DFT (r2SCAN) predicts that Mg4Zn (space group I4/m) has a theoretical density of 2.63 g/cm3.